DFT results

Compound & Space group & Functional & Orbital-resolved DOS at EF for Ba 5d (eV⁻¹ per Ba atom) & Orbital-resolved DOS at EF for Au 5d (eV⁻¹ per Au atom) \\
\hline
BaMg5Au3 & Cmcm, #63 & r²SCAN & 1.12 & 0.048 \\